cubic cuprous oxide (Pn-3m) / DFT (PBE) / lowest optical phonon at the zone centre (negative if imaginary): 68.83 cm⁻¹
TiC (P63mc) / DFT (PBE) / lowest optical phonon at the zone centre (negative if imaginary): -58.09 cm⁻¹
hexagonal indium monosulfide (P-6m2) / PBE+D3(BJ) / lowest optical phonon at the zone centre (negative if imaginary): 21.78 cm⁻¹
trigonal CdZrCSe (P3m1), under uniaxial strain of -2% in the [0001] direction / DFT (PBE) / lowest optical phonon at the zone centre (negative if imaginary): 74.11 cm⁻¹
rhombohedral CsS2O6 (R-3m) / MACE-MPA-0 (machine-learned potential) / lowest optical phonon at the zone centre (negative if imaginary): -550.5 cm⁻¹
wurtzite gallium antimonide, -0.5% equibiaxial strain in (0001) / r2SCAN meta-GGA / lowest optical phonon at the zone centre (negative if imaginary): 42.48 cm⁻¹
trigonal ordered AlP0.5As0.5 (P3m1), +1% equibiaxial strain in (0001) / DFT (PBE) / lowest optical phonon at the zone centre (negative if imaginary): 88.27 cm⁻¹
Ti3Al3C5 (P63/mmc) / SevenNet-0 (machine-learned potential) / lowest optical phonon at the zone centre (negative if imaginary): 56.50 cm⁻¹
hexagonal Hf4AlC3 (P6_3/mmc) / PET-OMAD-S (machine-learned potential) / lowest optical phonon at the zone centre (negative if imaginary): 33.40 cm⁻¹
hexagonal V4C2AsCl (P-6m2) / SevenNet-0 (machine-learned potential) / lowest optical phonon at the zone centre (negative if imaginary): -59.80 cm⁻¹
trigonal MnVBi2 (P-3m1) / SevenNet-0 (machine-learned potential) / lowest optical phonon at the zone centre (negative if imaginary): 85.84 cm⁻¹
trigonal magnesium tin nitride (P3m1), -2% equibiaxial strain in (0001) / WC / lowest optical phonon at the zone centre (negative if imaginary): 112.3 cm⁻¹
tetragonal LaIrSi3 (I4mm), -2.25% equibiaxial strain in (110) / MACE-MPA-0 (machine-learned potential) / lowest optical phonon at the zone centre (negative if imaginary): 100.6 cm⁻¹
orthorhombic MgAg2 (Immm), under uniaxial strain of -0.75% in the [001] direction / r2SCAN meta-GGA / lowest optical phonon at the zone centre (negative if imaginary): 105.1 cm⁻¹
rhombohedral ordered GeTe0.25Se0.75 (R3m) / DFT (PBEsol) / lowest optical phonon at the zone centre (negative if imaginary): 53.62 cm⁻¹
triclinic SrGe2O5 (P-1) / SevenNet-0 (machine-learned potential) / lowest optical phonon at the zone centre (negative if imaginary): 63.47 cm⁻¹
tetragonal SnCu (P4/nmm) / PET-OMat-S (machine-learned potential) / lowest optical phonon at the zone centre (negative if imaginary): 35.93 cm⁻¹
tetragonal GaNO4 (I-4) / SevenNet-l3i5+D3(BJ) (machine-learned potential) / lowest optical phonon at the zone centre (negative if imaginary): 160.0 cm⁻¹
rock-salt indium nitride, +1.5% equibiaxial strain in (001) / GFN1-xTB (tight binding) / lowest optical phonon at the zone centre (negative if imaginary): 225.3 cm⁻¹
damiaoite (PtIn2), -1% equibiaxial strain in (001) / DFT (PBEsol) / lowest optical phonon at the zone centre (negative if imaginary): 134.6 cm⁻¹
rhombohedral ordered Mg0.5Zn0.5O (R-3m) / MACE-MPA-0 (machine-learned potential) / lowest optical phonon at the zone centre (negative if imaginary): 103.9 cm⁻¹
TaNbO5 (Pm) / PET-OMAD-S (machine-learned potential) / lowest optical phonon at the zone centre (negative if imaginary): -151.7 cm⁻¹
GaBP2 (R3m), -1% biaxial strain in the (0001) plane / PET-OMAD-S (machine-learned potential) / lowest optical phonon at the zone centre (negative if imaginary): 115.1 cm⁻¹
rhombohedral RuFe3Si4 (R3) / DFT (PBE) / lowest optical phonon at the zone centre (negative if imaginary): 185.4 cm⁻¹
Co6Ir (P-3m1) / PET-OMat-S (machine-learned potential) / lowest optical phonon at the zone centre (negative if imaginary): 32.41 cm⁻¹
trigonal Zn6SeS2Te3 (P31m), (0001) biaxial strain, ε_∥ = +1.6%, ε_⊥ = 0 / PET-OMat-S (machine-learned potential) / lowest optical phonon at the zone centre (negative if imaginary): 47.63 cm⁻¹
Ga4P3N (Amm2) / GFN1-xTB (tight binding) / lowest optical phonon at the zone centre (negative if imaginary): 69.64 cm⁻¹
C40 chromium disilicide, under uniaxial strain of +1% in the [0001] direction / DFT (PBEsol) / lowest optical phonon at the zone centre (negative if imaginary): 204.8 cm⁻¹
fluorite MgF2 (Fm-3m) / r2SCAN meta-GGA / lowest optical phonon at the zone centre (negative if imaginary): 258.2 cm⁻¹ / mean electronic relative permittivity: 2.060 / long-wavelength refractive index (mean over directions): 1.435 / birefringence (extraordinary less ordinary index): 0.000; vs measured: MgF2 (P42/mnm): refractive index 1.34 (typical value), size of the birefringence 0.012 (single crystal, at 589.3 nm); MgF2 (rutile, P42/mnm): electronic permittivity 1.9
SnSi5 (P3m1) / DFT-LDA / lowest optical phonon at the zone centre (negative if imaginary): 65.36 cm⁻¹
orthorhombic Cd2HgS2Se (Imm2) / DFT (PBEsol) / lowest optical phonon at the zone centre (negative if imaginary): 29.82 cm⁻¹
titanium dioxide-II, ε = +1% along [001], all other strain components zero / Buckingham (force field) / lowest optical phonon at the zone centre (negative if imaginary): 223.4 cm⁻¹